Computed values

[GGA-PBEsol] elemental tantalum (Im-3m, No. 229), randomly placed Ge atoms on Ta sites, 12.0 per 100 lattice sites: shortest distance from Ge to the nearest Ge = 2.74 Å, shortest distance from Ge to the nearest Ta = 2.64 Å, shortest distance from Ta to the nearest Ta = 2.69 Å